Calculated properties

- bulk AlAs (F-43m) in which Be substitutes for 6.25% of the Al (N_Be = 1.4×10²¹ cm⁻³), ordered doping, neutral -43m-symmetry centers, lattice parameters constrained to those of the undoped r2SCAN crystal: DFT (r2SCAN) (remark: not checked against measurements) average distance from Be to its nearest neighbors 2.316 Å, deviation of the beryllium position from the ideal site 0.00 Å, mean radius R1 of the replaced atom's first coordination shell in the dopant-free host 2.459 Å
- the reaction Ni(CH2CHCH2)(Cp)* → Ni(Cp)* + CH2CHCH2* on Ni-terminated δ-Ni2Si(100) (axes b < a < c) precovered with 3.8 Cl per nm², 1.05 nm² cell: harmonic transition-state theory on optB88-vdW//rev-vdW-DF2 (remark: the same calculation in rev-vdW-DF2 missed its lab check on clean surfaces' barriers; the barrier may be too high, as the path starts above the reactants' lowest state; the layer rearranges into a higher form than its reference, and a lower one may exist; may be too fast, as any rise to the separated fragments isn't counted) log10 of the reactive sticking probability at 300 °C, assuming no blocking by the layer 0.0
- the reaction Al(C2H5)3* → Al(C2H5)2* + C2H5* on Al-terminated γ-TiAl(110) precovered with 3.7 N(CH3)2 per nm², 1.37 nm² cell: RPBE//rev-vdW-DF2 (remark: it may split as it lands; the barrier may be far too high, as the path may not begin at the reactant's lowest pose; the layer rearranges into a higher form than its reference, and a lower one may exist; getting through the layer probably has a higher barrier; the reactant is unbound in this method, so this means little) forward barrier Ea,fwd, referenced to the adsorbed reactant 1.71 eV
- free-standing (001) slab of monoclinic (P21/c) ZrO2 with 6 cation layers, p(2×1), clean surfaces, 1 Sn on Zr sites per 54 Å², dopants one cation layer below the surface: r2SCAN+rVV10 (remark: not checked against measurements) solution energy (taking up rutile SnO2 and giving off monoclinic ZrO2) 0.321 eV per Sn, ΔE_vac(doped) − ΔE_vac(undoped) with ΔE_vac taken as dopant-side face minus far face 0.13 eV
- Ru(0001), with a full layer of H in fcc hollows, S atom (bonded to 2 O, and to 2 Ru of the surface) of intact adsorbed SO2, coverage 0.99 per nm²: r2SCAN ΔSCF on r2SCAN+rVV10 geometries (remark: a bond of the surface opens) S 2p3/2 binding energy (referenced to the Fermi level, calibrated to one measured line) 164.93 eV
- α-cristobalite SiO2(101) surface with 4.9 single silanol groups/nm², reaction In-O-H* + GaMe3 → In-O-GaMe2* + CH4 (next cycle's ligand exchange; following O-H* + InMe3 → O-InMe2* + CH4 and then O-InMe2* + H2O → O-InMe(OH)* + CH4 and then O-InMe(OH)* + H2O → O-In(OH)2* + CH4; the grafted In is bonded to one O and one OH of the surface), lateral cell size 1.63 nm²: RPBE//r2SCAN+rVV10 (remark: not checked against measurements; the starting surface has a lower form) E_ads before reaction (negative = bound) -0.12 eV, energy of reaction ΔEr (reactants and products both separated) -0.65 eV, overall reaction energy at the most favourable site found (isolated reactants → isolated products) -0.73 eV, relative energy of the adsorbed product state before desorption (separated reactants = 0) -0.60 eV, energy change on desorption of the product molecule (adsorbed → gas) -0.06 eV
- the gas-phase dissociative ionization e⁻ + Te(NHMe)(NEtMe) → Te(NHMe) + NEtMe⁺ (rearranged) + 2 e⁻: PBE0-D3(BJ)//ωB97X-D3(BJ) (remark: not checked against measurements) thermodynamic threshold energy at 0 K 6.96 eV
- amorphous In-Ga-Zn oxide (In:Ga:Zn = 1:4:1), Ga atom (neighbours O at 1.83, 1.83, 1.86 and 1.92 Å; nearest metal Ga at 2.74 Å; 2.32 Å from the defect) at an O vacancy (charge +2; the missing O was bonded to 2 Ga and 1 Zn; nearest metals Ga at 2.3 Å, Zn at 2.4 Å, Ga at 2.6 Å, Ga at 3.5 Å and Ga at 3.6 Å): HSE06 on r2SCAN geometries (remark: such values missed their lab check; a learned potential made the glass) nuclear quadrupole coupling constant C_Q of ⁷¹Ga 32.4 MHz, quadrupolar asymmetry 0.68
- P63mc phase of ZnO incorporating 1.2×10²¹ V atoms per cm³ in place of 2.78% of its Zn atoms, periodic dopants in the neutral charge state, lattice vectors of the r2SCAN-relaxed undoped host, spin-orbit effects omitted: DFT (r2SCAN) (remark: the same calculation in HSE06 missed its lab check) Fermi level position with respect to the valence band edge (EF − Ev) 2.443 eV, optical band gap widening 1.345 eV, electron conductivity effective mass 0.479 m_0, Drude plasma frequency 1.84 eV
- gaseous Ga(NCO), name: (isocyanato)gallium: binary-encounter-Bethe (BEB) theory on G0W0 levels//ωB97X-D3(BJ) (remark: not checked against measurements) electron-impact TICS at 12 eV 0.413 Å², electron-impact TICS at 15 eV 1.27 Å², electron-impact TICS at 20 eV 2.89 Å², electron-impact TICS at 30 eV 5.20 Å², electron-impact TICS at 50 eV 7.34 Å², electron-impact TICS at 70 eV 7.97 Å²
- gaseous Al(SiH3)Cl2, name: dichloro(silyl)aluminium: binary-encounter-Bethe (BEB) theory on G0W0 levels//ωB97X-D3(BJ) (remark: not checked against measurements) Maxwellian-averaged ionization rate coefficient at an electron temperature of 2 eV 2.9e-16 m³/s, Maxwellian-averaged ionization rate coefficient at an electron temperature of 3 eV 2.8e-15 m³/s, Maxwellian-averaged ionization rate coefficient at an electron temperature of 5 eV 2e-14 m³/s, Maxwellian-averaged ionization rate coefficient at an electron temperature of 10 eV 1.1e-13 m³/s
- substitutional tungsten (W_Zn) near the interface in an amorphous Al2O3-on-InGaZn4O7 stack, both layers amorphous, 6.9 Å into the a-InGaZn4O7 from interface 1: HISS (remark: one site in one model; shallow levels aren't counted) stable defect charge from VBM to CBM of amorphous InGaZn4O7 4 e
- h-BN, B-site Al paired with a B-on-N antisite defect, at the measured lattice, charge +3, spin 1/2, about Cs symmetry, nucleus: B with 2 N at 1.40 to 1.43 Å, 3.01 Å from the atom with the most spin, mean of 2 alike: hybrid DFT (HSE06) nuclear quadrupole coupling constant of ¹¹B -3.57 MHz, η_EFG 0.58, site spin magnetisation (Voronoi-cell integration) 0.042 electrons, local s-channel spin population (PAW-sphere projection) -0.001 electrons, atomic p spin population ρp (PAW sphere) 0.003 electrons
- Ti in P63/mmc, Li migration by the interstitial mechanism: RPBE on r2SCAN geometries (remark: the same calculation in r2SCAN missed its lab check; a lower path may be missing) energy of the highest transition state relative to the substitutional impurity 2.02 eV
- gas-phase dissociative ionization e⁻ + Sc(NMe2)2(OH) → Sc(NMe2)2⁺ + OH + 2 e⁻: ωB97M-V//ωB97X-D3(BJ) (remark: not checked against measurements) thermodynamic threshold energy at 0 K 10.86 eV
- third saddle point along the reaction path for Ge–O bond rupture by H3PO4 in water-solvated Ge(OH)3-OGe(OH)3 (cluster model for GeO2), 1 further explicit water, etchant at 1 mol/L, associative path; at this point: 2 H transfers: B3LYP-D4/C-PCM germanium–oxygen separation along the bond to the leaving group 1.855 Å, magnitude of the imaginary vibrational frequency 499 cm-1
- (2×1)-reconstructed Ge(100) with SH/H-capped dimers (one of each per dimer), every SH on the same side of the row, etch step (*Ge)2(*GeH)Ge(SH) + HF(g) + HF(g) → (*Ge)2GeF(SH) + *GeH2 + HF(g) (HF breaking the Ge-Ge dimer bond, with a second HF as the proton's relay), Ge site with initial Ge–S 2.26 Å and Ge–Ge 2.45/2.46/2.50 Å, 1.28 nm² cell: r2SCAN+rVV10 (remark: not checked against measurements) total adsorption energy of both molecules before reaction, negative if bound -1.04 eV, reaction energy at infinite separation of both reactants and products -0.38 eV, reaction energy with products still adsorbed, relative to the separated reactants -0.91 eV, energy of the desorbed gaseous product relative to its adsorbed state 0.53 eV
- threefold-coordinated Si atom with one dangling bond and three O neighbours, near the interface between SiO2 and Si0.75Ge0.25(110) strained to the Si lattice, 4.3 Å into the amorphous SiO2 from interface 2, total charge 0, reaction: Si-H + H′2 → Si-H′ + HH′: HSE06 + transition-state theory with a kT/h prefactor (remark: one path at one site in one model; this method missed its lab check) log10(kf/s⁻¹) with zero-point energy correction at 125 °C -19.7, log10(kf/s⁻¹) with zero-point energy correction at 400 °C -6.2, log10(k_reverse [s⁻¹]) at 125 °C, incl. ZPE -18.3, log10(k_reverse [s⁻¹]) at 400 °C, incl. ZPE -5.3
- HN(CH3)2 at Al-terminated ZrAl3(110) (D0₂₃ phase): detailed balance with unit sticking on rev-vdW-DF2 (remark: this method missed its lab check on binding energies) log₁₀ of the desorption rate coefficient in s⁻¹ at 200 °C 4.5, log₁₀ of the desorption rate coefficient in s⁻¹ at 300 °C 6.5, log₁₀ of the desorption rate coefficient in s⁻¹ at 400 °C 8.0
- bare W(110), reaction NH2* → NH* + H* (ligand's decomposition on a metal; following NH3 → NH2* + H), 1.13 nm² cell: r2SCAN+rVV10 ZPE correction to Ea -0.20 eV, ZPE contribution to the reaction energy ΔE -0.15 eV
- TaCl5* + Si* → TaCl4* + SiCl* on Si-terminated TaSi2(10-12) with a Si precoverage of 11.8 per nm², lateral cell area: 1.53 nm²: RPBE//rev-vdW-DF2 (remark: the surface itself rearranges; the clean surface was searched harder than the layer) TS energy shift, covered minus clean surface, gas-referenced -0.21 eV
- amorphous In-Ga-O with In:Ga = 2:1, O atom (bonded to 3 In and 1 Ga at 1.86 to 2.50 Å), defect-free, melt-quenched sample 4: r2SCAN with semicore states (remark: such values missed their lab check; a learned potential made the glass) ¹⁷O quadrupole coupling constant (C_Q) -3.20 MHz
- Ga vacancy with added H near the interface of SiO2 on the polar faces of GaN, 3.3 Å inside GaN from interface 1, SiO2/GaN on the (0001) Ga face: hybrid DFT (HSE06) (remark: one site in one model; a metastable level; the defect moves or rebonds away from this site; this method missed its lab check) Et − Ev (+3/+2), GaN 0.83 eV
- elementary step SiHCl3* → SiHCl2* + Cl* on the Si-precovered (7.6 per nm²) Si-terminated IrSi(011) surface, axes b < a < c, lateral cell area: 1.57 nm²: r2SCAN+rVV10//rev-vdW-DF2 (remark: the same calculation in rev-vdW-DF2 missed its lab check on clean surfaces' barriers; the surface itself rearranges; a pose with a barely broken bond is lower; an adsorbed state may be short-lived; the saddle is mainly another motion than the bond's breaking) ETS − E(separately adsorbed products) 1.60 eV